Relaxed structures from a DFT study of a Ga vacancy near the interface of pseudomorphic Al0.5Ga0.5N on GaN(0001)

They can include metastable forms and reference structures, such as a clean host or a free molecule. Learned potentials proposed many of the starting structures, and made any amorphous part.

A periodic cell (Al40Ga119N160, charge -2, net moment 1 μB), relaxed in r2SCAN:
319
Lattice="12.7344 0 0 0 11.0283 0 0 0 25.6158" pbc="T T T"
N 3.165 1.663 0.62
N 1.4 4.705 0.613
N 6.372 1.838 0.731
N 9.551 1.832 0.69
N 12.728 1.827 0.733
N 7.98 4.585 0.693
N 11.144 4.584 0.739
N 4.906 4.689 0.681
N 9.557 7.348 0.738
N 12.729 7.349 0.692
N 3.191 7.368 0.733
N 6.389 7.381 0.693
N 1.569 10.085 0.742
N 4.796 10.098 0.695
N 7.971 10.118 0.736
N 11.136 10.103 0.689
Ga 11.139 0.912 1.345
Ga 4.727 0.958 1.334
Ga 9.544 3.667 1.348
Ga 7.943 6.419 1.337
Ga 3.195 9.211 1.348
Ga 6.366 9.194 1.348
Ga 12.726 9.181 1.349
Ga 1.631 0.941 1.351
Ga 7.953 0.931 1.356
Ga 0.019 3.651 1.378
Ga 6.32 3.688 1.35
Ga 1.616 6.44 1.364
Ga 4.782 6.414 1.35
Ga 11.155 6.424 1.355
Ga 9.553 9.19 1.356
N 1.584 0.912 3.318
N 4.775 0.916 3.307
N 7.96 0.923 3.316
N 11.137 0.917 3.309
N 6.373 3.678 3.315
N 9.549 3.674 3.311
N 12.727 3.674 3.324
N 1.587 6.443 3.315
N 4.782 6.448 3.315
N 7.958 6.431 3.305
N 11.143 6.431 3.315
N 3.185 9.194 3.314
N 6.37 9.193 3.314
N 9.551 9.191 3.315
N 12.725 9.187 3.313
N 3.171 3.684 3.49
Ga 0.009 1.836 3.936
Ga 6.351 1.845 3.927
Ga 9.549 1.839 3.938
Ga 3.18 1.879 3.897
Ga 1.62 4.582 3.923
Ga 4.738 4.582 3.893
Ga 7.949 4.591 3.931
Ga 11.143 4.59 3.937
Ga 9.547 7.348 3.931
Ga 0.003 7.35 3.94
Ga 3.189 7.35 3.932
Ga 6.363 7.352 3.933
Ga 1.592 10.114 3.929
Ga 4.774 10.121 3.93
Ga 7.955 10.113 3.934
Ga 11.142 10.11 3.939
N 3.181 1.812 5.917
N 6.366 1.839 5.901
N 9.549 1.839 5.904
N 12.73 1.838 5.906
N 1.562 4.613 5.927
N 4.797 4.611 5.914
N 7.962 4.596 5.901
N 11.135 4.596 5.903
N 3.182 7.354 5.904
N 6.372 7.358 5.902
N 9.549 7.353 5.899
N 12.727 7.357 5.905
N 1.586 10.104 5.901
N 4.777 10.106 5.901
N 7.96 10.112 5.901
N 11.139 10.112 5.904
Ga 1.595 0.918 6.521
Ga 4.769 0.92 6.519
Ga 7.953 0.923 6.522
Ga 11.142 0.922 6.524
Ga 3.183 3.677 6.452
Ga 6.362 3.681 6.52
Ga 9.547 3.678 6.523
Ga 12.732 3.68 6.528
Ga 1.588 6.435 6.527
Ga 4.777 6.431 6.521
Ga 7.956 6.432 6.52
Ga 11.14 6.432 6.523
Ga 3.182 9.191 6.519
Ga 6.366 9.192 6.52
Ga 9.548 9.191 6.523
Ga 12.733 9.192 6.523
N 1.584 0.917 8.495
N 4.778 0.918 8.491
N 7.958 0.919 8.491
N 11.138 0.919 8.49
N 3.181 3.678 8.464
N 6.37 3.675 8.494
N 9.548 3.677 8.489
N 12.726 3.674 8.498
N 1.589 6.441 8.495
N 4.774 6.44 8.495
N 7.958 6.434 8.487
N 11.139 6.433 8.492
N 3.181 9.193 8.49
N 6.367 9.191 8.488
N 9.548 9.19 8.49
N 12.73 9.191 8.489
Ga 3.183 1.847 9.093
Ga 6.364 1.838 9.113
Ga 9.549 1.84 9.112
Ga 12.731 1.837 9.115
Ga 1.597 4.593 9.095
Ga 4.766 4.592 9.095
Ga 7.957 4.596 9.111
Ga 11.139 4.594 9.116
Ga -0.001 7.354 9.113
Ga 3.182 7.355 9.114
Ga 6.366 7.354 9.11
Ga 9.547 7.351 9.114
Ga 1.589 10.11 9.113
Ga 4.775 10.112 9.11
Ga 7.955 10.11 9.113
Ga 11.141 10.11 9.112
N 3.184 1.84 11.065
N 6.364 1.837 11.08
N 9.551 1.84 11.074
N 12.728 1.836 11.081
N 1.592 4.597 11.066
N 4.771 4.594 11.071
N 7.96 4.598 11.074
N 11.137 4.595 11.081
N 3.179 7.352 11.081
N 6.369 7.354 11.074
N 9.546 7.352 11.079
N 12.733 7.354 11.075
N 1.587 10.107 11.08
N 4.776 10.11 11.074
N 7.955 10.109 11.079
N 11.142 10.111 11.074
Ga 1.593 0.922 11.695
Ga 4.77 0.92 11.705
Ga 7.958 0.921 11.7
Ga 11.138 0.918 11.711
Ga 0.001 3.679 11.696
Ga 3.18 3.676 11.702
Ga 6.364 3.679 11.695
Ga 9.546 3.676 11.711
Ga 1.588 6.431 11.706
Ga 4.775 6.433 11.694
Ga 7.955 6.433 11.71
Ga 11.141 6.435 11.701
Ga 3.183 9.191 11.699
Ga 6.363 9.19 11.71
Ga 9.55 9.192 11.7
Ga 12.73 9.19 11.711
N 1.622 0.938 13.653
N 4.742 0.902 13.677
N 7.99 0.938 13.656
N 11.109 0.901 13.681
N 0.03 3.696 13.654
N 3.151 3.659 13.675
N 6.397 3.696 13.653
N 9.518 3.658 13.68
N 1.558 6.416 13.677
N 7.927 6.416 13.68
N 4.806 6.452 13.653
N 11.172 6.452 13.657
N 3.214 9.21 13.656
N 6.335 9.173 13.679
N 9.581 9.209 13.656
N 12.701 9.173 13.68
Ga 0 1.84 14.269
Al 3.183 1.84 14.255
Ga 6.367 1.84 14.269
Al 9.549 1.839 14.26
Al 1.591 4.596 14.256
Ga 4.775 4.596 14.268
Al 7.957 4.596 14.258
Ga 11.143 4.596 14.271
Al -0.001 7.353 14.259
Ga 3.184 7.353 14.268
Al 6.366 7.353 14.258
Ga 9.55 7.354 14.273
Ga 1.592 10.111 14.27
Al 4.774 10.111 14.257
Ga 7.959 10.111 14.272
Al 11.141 10.11 14.26
N 3.149 1.819 16.149
N 9.517 1.819 16.153
N 0.028 1.856 16.227
N 6.396 1.856 16.226
N 1.557 4.577 16.15
N 4.804 4.613 16.225
N 7.925 4.577 16.152
N 11.171 4.613 16.228
N 6.334 7.334 16.152
N 12.7 7.334 16.153
N 3.212 7.37 16.226
N 9.579 7.37 16.23
N 1.62 10.127 16.226
N 4.742 10.091 16.151
N 7.988 10.127 16.229
N 11.108 10.09 16.154
Al 1.595 0.922 16.794
Ga 4.766 0.915 16.8
Al 7.963 0.922 16.797
Ga 11.133 0.914 16.803
Al 0.003 3.68 16.796
Ga 3.175 3.672 16.799
Al 6.371 3.68 16.795
Ga 9.541 3.672 16.803
Ga 1.583 6.429 16.801
Al 4.779 6.437 16.795
Ga 7.95 6.429 16.803
Al 11.146 6.437 16.798
Al 3.187 9.194 16.794
Ga 6.358 9.186 16.802
Al 9.554 9.193 16.8
Ga 12.725 9.186 16.803
N 1.626 0.939 18.682
N 7.995 0.939 18.685
N 0.034 3.698 18.684
N 6.403 3.698 18.682
N 4.811 6.456 18.683
N 11.176 6.454 18.687
N 3.218 9.212 18.681
N 9.585 9.21 18.69
N 4.743 0.9 18.752
N 11.108 0.899 18.756
N 3.151 3.659 18.751
N 9.518 3.657 18.756
N 1.558 6.416 18.754
N 7.927 6.415 18.757
N 6.335 9.172 18.755
N 12.7 9.172 18.756
Ga 0.006 1.842 19.332
Al 3.178 1.836 19.33
Ga 6.375 1.844 19.334
Al 9.545 1.835 19.336
Al 1.587 4.593 19.332
Ga 4.783 4.601 19.335
Al 7.953 4.593 19.335
Ga 11.149 4.6 19.337
Ga 3.192 7.36 19.335
Al 6.362 7.35 19.335
Ga 9.557 7.356 19.342
Al 12.728 7.35 19.335
Ga 1.6 10.114 19.336
Al 4.769 10.107 19.333
Ga 7.965 10.114 19.34
Al 11.137 10.106 19.338
N 3.147 1.816 21.209
N 9.515 1.818 21.221
N 1.555 4.575 21.214
N 7.925 4.576 21.218
N 6.333 7.333 21.218
N 12.696 7.333 21.219
N 4.739 10.087 21.215
N 11.106 10.088 21.223
N 0.027 1.856 21.28
N 6.402 1.857 21.28
N 4.808 4.615 21.281
N 11.172 4.614 21.289
N 3.215 7.375 21.282
N 9.582 7.37 21.295
N 1.622 10.126 21.285
N 7.99 10.127 21.293
Al 1.596 0.923 21.866
Ga 4.767 0.915 21.871
Al 7.961 0.924 21.875
Ga 11.134 0.914 21.876
Al 0.005 3.677 21.864
Ga 3.179 3.668 21.876
Al 6.37 3.679 21.872
Ga 9.539 3.672 21.878
Ga 1.586 6.431 21.866
Al 4.779 6.437 21.873
Ga 7.945 6.426 21.879
Al 11.149 6.435 21.877
Al 3.189 9.197 21.877
Ga 6.353 9.185 21.879
Al 9.554 9.193 21.877
Ga 12.727 9.185 21.879
N 1.613 0.939 23.738
N 0.033 3.69 23.744
N 6.408 3.691 23.745
N 4.808 6.468 23.745
N 4.752 0.901 23.801
N 7.997 0.939 23.761
N 11.106 0.896 23.825
N 3.152 3.654 23.809
N 9.518 3.655 23.826
N 1.563 6.42 23.807
N 7.922 6.411 23.828
N 11.181 6.45 23.765
N 3.218 9.222 23.763
N 6.332 9.173 23.824
N 9.586 9.207 23.765
N 12.7 9.167 23.826
Ga 0.013 1.839 24.403
Al 3.177 1.836 24.442
Ga 6.364 1.847 24.404
Al 9.546 1.834 24.411
Al 1.605 4.585 24.383
Ga 4.771 4.596 24.446
Al 7.943 4.585 24.419
Ga 11.157 4.589 24.408
Al 0.006 7.345 24.414
Al 6.354 7.348 24.421
Ga 9.555 7.349 24.406
Ga 3.195 7.359 24.404
Ga 1.6 10.128 24.418
Al 4.77 10.124 24.422
Ga 7.96 10.114 24.405
Al 11.141 10.104 24.41

A periodic cell (Al40Ga119N160, charge -1), relaxed in r2SCAN:
319
Lattice="12.7344 0 0 0 11.0283 0 0 0 25.6158" pbc="T T T"
N 7.286 4.812 0.53
N 5.581 4.853 0.539
N 3.188 1.694 0.635
N 1.437 4.691 0.618
N 6.364 1.746 0.718
N 9.535 1.824 0.689
N 12.725 1.829 0.734
N 11.092 4.597 0.73
N 3.22 7.308 0.725
N 9.529 7.319 0.726
N 12.713 7.372 0.693
N 6.38 7.501 0.67
N 1.579 10.082 0.74
N 4.774 10.084 0.684
N 7.985 10.118 0.727
N 11.127 10.098 0.683
Ga 4.69 0.893 1.341
Ga 11.17 0.881 1.348
Ga 1.647 0.952 1.344
Ga 1.595 6.383 1.338
Ga 7.876 6.509 1.337
Ga 3.187 9.175 1.341
Ga 12.73 9.181 1.345
Ga 7.964 0.891 1.375
Ga 0.104 3.674 1.354
Ga 11.155 6.436 1.354
Ga 4.864 6.502 1.353
Ga 9.554 9.175 1.351
Ga 6.361 9.261 1.358
Ga 6.275 3.428 1.527
Ga 9.762 3.525 1.452
N 1.591 0.91 3.313
N 4.778 0.896 3.315
N 7.96 0.908 3.328
N 11.133 0.912 3.307
N 9.544 3.662 3.326
N 12.728 3.668 3.312
N 1.588 6.435 3.306
N 4.798 6.428 3.298
N 7.951 6.421 3.292
N 11.143 6.427 3.311
N 3.187 9.177 3.305
N 6.371 9.193 3.32
N 9.552 9.178 3.309
N 12.727 9.186 3.309
N 6.368 3.629 3.393
N 3.203 3.679 3.451
Ga 0.015 1.833 3.933
Ga 3.186 1.877 3.902
Ga 1.638 4.572 3.898
Ga 4.732 4.581 3.95
Ga 7.946 4.595 3.948
Ga 0.013 7.347 3.935
Ga 3.183 7.334 3.923
Ga 9.551 7.339 3.935
Ga 1.596 10.11 3.926
Ga 4.765 10.103 3.947
Ga 11.146 10.098 3.943
Ga 6.348 1.782 3.999
Ga 9.548 1.805 3.974
Ga 11.173 4.6 3.954
Ga 6.364 7.355 3.951
Ga 7.962 10.093 3.952
N 3.186 1.81 5.915
N 6.369 1.819 5.939
N 9.55 1.831 5.917
N 12.732 1.83 5.9
N 1.573 4.599 5.909
N 4.802 4.606 5.933
N 7.965 4.589 5.9
N 11.138 4.588 5.904
N 3.188 7.342 5.893
N 9.549 7.344 5.896
N 12.73 7.349 5.899
N 6.374 7.35 5.905
N 1.59 10.097 5.895
N 4.777 10.096 5.909
N 7.964 10.102 5.909
N 11.139 10.104 5.902
Ga 1.598 0.911 6.523
Ga 4.759 0.905 6.544
Ga 11.151 0.913 6.535
Ga 0.008 3.672 6.528
Ga 3.181 3.669 6.475
Ga 6.367 3.671 6.541
Ga 9.553 3.673 6.537
Ga 1.592 6.422 6.521
Ga 4.777 6.43 6.539
Ga 7.96 6.427 6.533
Ga 11.145 6.429 6.529
Ga 0.003 9.184 6.524
Ga 3.18 9.178 6.524
Ga 6.367 9.186 6.535
Ga 9.553 9.181 6.533
Ga 7.96 0.906 6.553
N 1.587 0.912 8.492
N 4.777 0.911 8.503
N 7.962 0.912 8.506
N 11.141 0.914 8.492
N 3.184 3.672 8.471
N 6.373 3.669 8.502
N 9.55 3.672 8.492
N 12.73 3.67 8.494
N 1.592 6.434 8.488
N 4.776 6.436 8.501
N 7.96 6.428 8.491
N 11.141 6.428 8.49
N 3.182 9.186 8.49
N 6.369 9.186 8.494
N 9.551 9.183 8.493
N 12.732 9.186 8.486
Ga 0 1.833 9.119
Ga 3.181 1.841 9.106
Ga 6.364 1.831 9.126
Ga 9.555 1.835 9.124
Ga 1.598 4.59 9.102
Ga 4.768 4.588 9.108
Ga 7.96 4.591 9.124
Ga 11.144 4.59 9.121
Ga 0.003 7.349 9.114
Ga 3.18 7.349 9.12
Ga 6.368 7.349 9.122
Ga 9.551 7.345 9.122
Ga 1.59 10.105 9.117
Ga 4.774 10.103 9.12
Ga 7.959 10.101 9.127
Ga 11.145 10.105 9.118
N 3.183 1.838 11.071
N 6.365 1.834 11.086
N 9.553 1.838 11.079
N 12.73 1.835 11.081
N 1.593 4.595 11.068
N 4.772 4.592 11.076
N 7.962 4.595 11.08
N 11.139 4.593 11.081
N 3.179 7.349 11.082
N 9.548 7.349 11.082
N 0 7.352 11.073
N 6.37 7.352 11.079
N 1.588 10.105 11.08
N 4.776 10.107 11.078
N 7.957 10.105 11.085
N 11.144 10.109 11.075
Ga 1.593 0.919 11.7
Ga 4.769 0.917 11.711
Ga 7.96 0.918 11.706
Ga 11.141 0.916 11.716
Ga 0.002 3.676 11.7
Ga 3.179 3.674 11.708
Ga 6.365 3.676 11.703
Ga 9.549 3.674 11.717
Ga 1.588 6.429 11.71
Ga 4.775 6.431 11.701
Ga 7.957 6.431 11.717
Ga 11.144 6.433 11.704
Ga 3.182 9.189 11.704
Ga 6.364 9.187 11.717
Ga 9.553 9.189 11.706
Ga 12.732 9.187 11.714
N 1.621 0.939 13.655
N 4.742 0.903 13.679
N 7.99 0.939 13.659
N 11.111 0.902 13.682
N 0.03 3.696 13.655
N 3.15 3.66 13.678
N 6.397 3.696 13.657
N 9.519 3.659 13.683
N 1.558 6.416 13.679
N 7.927 6.417 13.683
N 4.806 6.453 13.656
N 11.173 6.453 13.658
N 3.212 9.21 13.657
N 6.335 9.174 13.682
N 9.582 9.209 13.659
N 12.701 9.173 13.681
Ga 0 1.841 14.274
Al 3.181 1.84 14.257
Ga 6.366 1.84 14.271
Al 9.551 1.84 14.261
Al 1.59 4.597 14.259
Ga 4.774 4.597 14.27
Al 7.958 4.596 14.261
Ga 11.144 4.597 14.274
Al -0.001 7.354 14.261
Ga 3.182 7.354 14.27
Al 6.365 7.354 14.26
Ga 9.552 7.354 14.275
Ga 1.591 10.112 14.272
Al 4.773 10.111 14.258
Ga 7.96 10.111 14.273
Al 11.142 10.111 14.263
N 3.146 1.823 16.15
N 9.518 1.823 16.154
N 0.027 1.86 16.231
N 6.395 1.858 16.229
N 1.555 4.58 16.152
N 4.802 4.616 16.227
N 7.925 4.58 16.155
N 11.171 4.616 16.23
N 6.333 7.338 16.152
N 12.699 7.337 16.155
N 3.209 7.373 16.226
N 9.581 7.374 16.231
N 1.618 10.131 16.228
N 4.739 10.093 16.151
N 7.989 10.13 16.229
N 11.109 10.095 16.156
Al 1.594 0.926 16.796
Ga 4.762 0.918 16.795
Al 7.965 0.925 16.793
Ga 11.133 0.918 16.804
Al 0.002 3.683 16.799
Ga 3.171 3.675 16.797
Al 6.369 3.683 16.793
Ga 9.543 3.675 16.801
Ga 1.581 6.432 16.802
Al 4.776 6.441 16.79
Ga 7.95 6.434 16.798
Al 11.147 6.439 16.798
Al 3.184 9.197 16.792
Ga 6.357 9.192 16.797
Al 9.555 9.198 16.797
Ga 12.725 9.19 16.803
N 1.624 0.946 18.686
N 4.735 0.906 18.747
N 7.999 0.944 18.682
N 0.031 3.704 18.691
N 3.146 3.664 18.749
N 6.4 3.703 18.683
N 4.807 6.463 18.678
N 11.177 6.457 18.689
N 3.214 9.218 18.68
N 9.587 9.217 18.688
N 11.107 0.907 18.76
N 9.518 3.663 18.756
N 1.556 6.42 18.757
N 7.926 6.424 18.753
N 6.333 9.183 18.751
N 12.699 9.178 18.759
Ga 0.005 1.848 19.334
Al 3.175 1.845 19.331
Ga 6.372 1.839 19.311
Al 9.545 1.844 19.335
Al 1.586 4.598 19.335
Ga 4.774 4.609 19.319
Al 7.954 4.601 19.32
Ga 11.147 4.605 19.338
Ga 3.188 7.366 19.328
Al 6.359 7.361 19.318
Ga 9.561 7.364 19.33
Al 12.728 7.356 19.333
Ga 1.598 10.121 19.334
Al 4.764 10.113 19.324
Ga 7.967 10.12 19.329
Al 11.137 10.114 19.336
N 3.144 1.833 21.216
N 9.512 1.834 21.23
N 1.556 4.58 21.222
N 7.922 4.589 21.207
N 12.694 7.34 21.218
N 6.328 7.351 21.202
N 4.731 10.096 21.208
N 11.105 10.099 21.225
N 6.399 1.845 21.255
N 0.026 1.862 21.285
N 4.802 4.628 21.269
N 11.164 4.62 21.299
N 3.213 7.383 21.278
N 9.586 7.381 21.286
N 1.621 10.136 21.288
N 7.993 10.136 21.285
Al 6.362 3.666 21.799
Al 4.779 6.453 21.848
Ga 7.943 6.452 21.839
Al 1.595 0.933 21.869
Ga 4.759 0.921 21.859
Al 7.959 0.928 21.86
Ga 11.134 0.924 21.873
Al 0.003 3.683 21.867
Ga 3.177 3.683 21.885
Ga 9.527 3.688 21.878
Ga 1.583 6.437 21.866
Al 11.149 6.444 21.87
Al 3.184 9.202 21.869
Ga 6.351 9.204 21.855
Al 9.555 9.201 21.866
Ga 12.727 9.193 21.874
N 1.618 0.955 23.746
N 6.393 3.65 23.657
N 0.023 3.695 23.745
N 4.822 6.478 23.733
N 4.743 0.905 23.795
N 7.994 0.945 23.755
N 11.093 0.912 23.83
N 3.18 3.687 23.845
N 1.562 6.434 23.801
N 7.909 6.445 23.788
N 11.178 6.457 23.764
N 3.216 9.219 23.76
N 6.329 9.203 23.803
N 9.584 9.212 23.76
N 12.697 9.18 23.824
N 9.467 3.689 23.864
Ga 4.838 4.603 24.334
Al 7.85 4.623 24.316
Ga 6.356 1.831 24.372
Ga 0.011 1.85 24.4
Al 9.531 1.851 24.394
Al 1.589 4.608 24.442
Ga 11.15 4.6 24.395
Al 0.006 7.353 24.417
Ga 3.189 7.353 24.387
Al 6.357 7.396 24.393
Ga 9.551 7.351 24.384
Ga 1.599 10.134 24.411
Al 4.76 10.127 24.408
Ga 7.962 10.119 24.389
Al 11.138 10.112 24.399
Al 3.183 1.85 24.456

A periodic cell (Al40Ga119N160, charge -1), relaxed in r2SCAN:
319
Lattice="12.7344 0 0 0 11.0283 0 0 0 25.6158" pbc="T T T"
N 12.611 7.444 0.645
N 3.119 1.75 0.666
N 12.662 1.823 0.706
N 9.486 1.863 0.687
N 7.882 4.612 0.705
N 10.995 4.639 0.691
N 4.772 4.684 0.748
N 3.166 7.434 0.712
N 6.324 7.409 0.704
N 9.482 7.383 0.73
N 1.522 10.13 0.744
N 11.067 10.14 0.676
N 4.756 10.155 0.71
N 7.916 10.151 0.74
N 6.313 1.878 0.761
N 1.39 4.712 0.879
Ga 12.541 3.656 1.23
Ga 1.512 6.618 1.216
Ga 11.067 0.932 1.328
Ga 1.589 0.985 1.34
Ga 9.44 3.696 1.335
Ga 4.727 6.43 1.346
Ga 7.881 6.447 1.333
Ga 11.08 6.466 1.321
Ga 6.316 9.226 1.345
Ga 9.496 9.218 1.347
Ga 12.659 9.248 1.331
Ga 3.158 9.267 1.338
Ga 4.666 1.009 1.355
Ga 7.893 0.96 1.357
Ga 6.23 3.732 1.372
Ga 1.538 4.633 2.939
N 12.616 3.66 3.201
N 1.554 6.55 3.192
N 11.089 0.927 3.294
N 1.562 0.962 3.323
N 7.904 0.95 3.324
N 9.476 3.694 3.303
N 4.736 6.454 3.33
N 7.913 6.452 3.307
N 11.106 6.453 3.281
N 3.162 9.241 3.306
N 6.323 9.231 3.317
N 9.514 9.208 3.309
N 12.692 9.222 3.298
N 4.681 1.02 3.356
N 6.239 3.718 3.367
Ga 9.51 1.856 3.928
Ga 12.693 1.856 3.884
Ga 7.889 4.614 3.938
Ga 11.102 4.611 3.883
Ga 3.153 7.389 3.886
Ga 6.332 7.383 3.934
Ga 9.516 7.363 3.917
Ga 12.706 7.366 3.886
Ga 1.561 10.136 3.915
Ga 7.926 10.133 3.934
Ga 11.108 10.123 3.931
Ga 4.737 10.17 3.938
Ga 6.311 1.875 3.959
Ga 3.079 1.885 4.078
Ga 4.686 4.675 4.077
N 2.733 3.943 4.229
N 1.919 4.41 5.646
N 11.223 4.574 5.849
N 0.03 1.791 5.857
N 6.393 1.829 5.929
N 9.578 1.826 5.892
N 8.019 4.588 5.903
N 0.055 7.296 5.851
N 3.24 7.347 5.861
N 6.404 7.348 5.902
N 9.585 7.337 5.885
N 1.607 10.083 5.886
N 4.802 10.085 5.905
N 7.981 10.103 5.9
N 11.166 10.084 5.894
N 3.233 1.755 6.011
N 4.881 4.596 6.011
Ga 0.111 3.629 6.368
Ga 1.687 6.364 6.37
Ga 1.607 0.874 6.549
Ga 7.988 0.909 6.531
Ga 11.166 0.9 6.509
Ga 9.616 3.665 6.505
Ga 7.994 6.425 6.523
Ga 11.184 6.409 6.49
Ga 0.029 9.148 6.5
Ga 3.202 9.175 6.515
Ga 6.395 9.178 6.526
Ga 9.571 9.174 6.519
Ga 4.832 0.867 6.568
Ga 3.354 3.583 6.628
Ga 6.456 3.66 6.567
Ga 4.823 6.442 6.555
N 0.079 3.666 8.377
N 1.638 6.372 8.376
N 1.617 0.89 8.503
N 4.82 0.889 8.523
N 7.995 0.904 8.494
N 11.178 0.903 8.471
N 3.246 3.643 8.546
N 6.424 3.655 8.524
N 9.604 3.661 8.468
N 4.813 6.425 8.509
N 7.994 6.419 8.486
N 11.177 6.413 8.453
N 0.03 9.158 8.463
N 3.207 9.167 8.481
N 6.399 9.175 8.489
N 9.579 9.174 8.482
Ga 0.033 1.834 9.087
Ga 3.219 1.795 9.139
Ga 6.407 1.816 9.142
Ga 9.589 1.824 9.108
Ga 1.639 4.571 9.099
Ga 4.835 4.586 9.143
Ga 8.017 4.584 9.122
Ga 11.207 4.572 9.066
Ga 0.049 7.312 9.061
Ga 3.201 7.323 9.092
Ga 6.408 7.343 9.126
Ga 9.589 7.334 9.107
Ga 1.612 10.078 9.116
Ga 4.804 10.077 9.129
Ga 7.989 10.094 9.12
Ga 11.177 10.089 9.101
N 11.178 4.577 11.039
N 0.034 7.333 11.031
N 0.019 1.834 11.054
N 3.207 1.82 11.089
N 6.389 1.823 11.097
N 9.578 1.829 11.066
N 1.618 4.583 11.054
N 4.804 4.584 11.095
N 7.996 4.587 11.077
N 3.194 7.333 11.059
N 6.396 7.343 11.08
N 9.577 7.338 11.068
N 1.607 10.091 11.074
N 4.796 10.09 11.083
N 7.979 10.096 11.08
N 11.169 10.098 11.06
Ga 1.606 0.906 11.7
Ga 4.795 0.9 11.726
Ga 7.987 0.908 11.71
Ga 11.166 0.908 11.703
Ga 0.026 3.667 11.697
Ga 3.205 3.663 11.713
Ga 6.4 3.667 11.714
Ga 9.585 3.666 11.705
Ga 1.609 6.417 11.709
Ga 4.795 6.428 11.704
Ga 7.985 6.423 11.718
Ga 11.175 6.417 11.68
Ga 0.017 9.167 11.701
Ga 3.199 9.172 11.703
Ga 6.388 9.178 11.723
Ga 9.577 9.179 11.699
N 0.042 3.69 13.649
N 11.187 6.445 13.639
N 1.628 0.931 13.653
N 4.752 0.895 13.688
N 8.003 0.933 13.661
N 11.123 0.896 13.672
N 3.16 3.655 13.678
N 6.411 3.692 13.664
N 9.535 3.655 13.674
N 1.568 6.409 13.673
N 7.939 6.412 13.682
N 4.814 6.451 13.656
N 3.221 9.201 13.655
N 6.345 9.169 13.686
N 9.593 9.203 13.652
N 12.71 9.162 13.67
Ga 0.008 1.836 14.276
Al 3.188 1.834 14.264
Ga 6.377 1.835 14.28
Al 9.562 1.836 14.263
Al 1.599 4.592 14.264
Ga 4.784 4.594 14.277
Al 7.971 4.592 14.265
Ga 11.155 4.594 14.275
Al 0.007 7.346 14.261
Ga 3.19 7.348 14.279
Al 6.374 7.349 14.267
Ga 9.565 7.348 14.273
Ga 1.597 10.104 14.274
Al 4.78 10.104 14.268
Ga 7.97 10.106 14.278
Al 11.152 10.105 14.26
N 3.143 1.823 16.156
N 9.515 1.823 16.156
N 0.024 1.861 16.231
N 6.392 1.859 16.234
N 1.553 4.58 16.156
N 4.799 4.617 16.232
N 7.924 4.579 16.158
N 11.169 4.618 16.231
N 6.328 7.335 16.159
N 12.696 7.334 16.155
N 3.206 7.372 16.233
N 9.579 7.372 16.23
N 1.615 10.13 16.232
N 4.736 10.092 16.159
N 7.984 10.13 16.232
N 11.106 10.094 16.154
Al 1.589 0.928 16.805
Ga 4.759 0.919 16.81
Al 7.957 0.927 16.802
Ga 11.13 0.919 16.81
Al -0.001 3.685 16.806
Ga 3.168 3.676 16.811
Al 6.364 3.684 16.803
Ga 9.539 3.677 16.812
Ga 1.577 6.431 16.814
Al 4.771 6.44 16.808
Ga 7.945 6.433 16.808
Al 11.142 6.44 16.809
Al 3.18 9.196 16.806
Ga 6.352 9.189 16.81
Al 9.55 9.197 16.802
Ga 12.72 9.187 16.81
N 1.607 0.954 18.695
N 7.975 0.95 18.69
N 0.018 3.71 18.696
N 6.381 3.709 18.691
N 4.788 6.465 18.698
N 11.161 6.463 18.701
N 3.2 9.219 18.695
N 9.566 9.221 18.691
N 4.722 0.913 18.762
N 11.093 0.913 18.764
N 3.13 3.671 18.762
N 9.501 3.671 18.766
N 1.541 6.425 18.767
N 7.906 6.427 18.761
N 6.315 9.184 18.763
N 12.684 9.18 18.765
Al 9.523 1.847 19.339
Al 3.159 1.853 19.347
Ga 6.354 1.856 19.343
Al 7.929 4.605 19.341
Al 6.339 7.362 19.343
Ga 9.536 7.368 19.341
Ga 1.582 10.128 19.341
Al 4.749 10.12 19.342
Ga 7.945 10.127 19.343
Al 11.117 10.118 19.338
Ga 12.723 1.86 19.351
Al 1.568 4.604 19.353
Ga 4.759 4.61 19.352
Ga 11.134 4.608 19.354
Ga 3.169 7.367 19.356
Al 12.714 7.359 19.351
N 3.117 1.846 21.229
N 9.477 1.834 21.224
N 1.524 4.594 21.239
N 7.883 4.594 21.225
N 12.675 7.347 21.24
N 6.297 7.351 21.227
N 4.708 10.11 21.225
N 11.073 10.107 21.222
N 6.366 1.878 21.292
N 12.732 1.884 21.306
N 4.767 4.63 21.301
N 11.145 4.627 21.312
N 3.177 7.389 21.312
N 9.545 7.389 21.294
N 7.955 10.147 21.297
N 1.594 10.151 21.29
Al 1.57 0.947 21.876
Ga 4.732 0.94 21.885
Al 7.922 0.943 21.879
Ga 11.096 0.935 21.868
Ga 3.135 3.695 21.923
Al 6.327 3.698 21.888
Ga 9.496 3.688 21.872
Al 12.72 3.706 21.913
Ga 1.554 6.431 21.917
Al 4.747 6.45 21.888
Ga 7.909 6.444 21.881
Al 11.11 6.458 21.868
Al 3.157 9.22 21.88
Ga 6.319 9.204 21.883
Al 9.518 9.213 21.872
Ga 12.697 9.212 21.868
N 4.705 0.935 23.821
N 11.051 0.923 23.817
N 1.583 0.967 23.751
N 7.943 0.965 23.769
N 0.008 3.732 23.817
N 6.347 3.717 23.766
N 9.453 3.677 23.819
N 7.872 6.435 23.833
N 4.77 6.481 23.763
N 11.122 6.485 23.751
N 6.287 9.199 23.834
N 9.537 9.235 23.761
N 12.656 9.209 23.813
N 3.181 9.257 23.767
N 3.092 3.687 23.863
N 1.517 6.426 23.884
Ga 12.699 1.846 24.38
Ga 6.315 1.877 24.422
Al 9.492 1.861 24.404
Al 7.882 4.611 24.424
Ga 11.078 4.628 24.37
Ga 3.171 7.397 24.388
Al 6.308 7.375 24.425
Ga 9.497 7.38 24.397
Al 12.671 7.391 24.381
Ga 7.913 10.141 24.404
Al 11.089 10.133 24.395
Ga 1.558 10.156 24.412
Al 4.731 10.159 24.428
Al 3.136 1.871 24.474
Ga 4.715 4.615 24.496
Al 1.58 4.599 24.578
